{"formula": "ordered Mg₀.₇₅Zn₀.₂₅Te", "sg": "Cmmm", "case": "uniaxially strained by +1.5% along [001]", "xc": "HSE06@PBE", "calculated band gap [eV]": 0.72}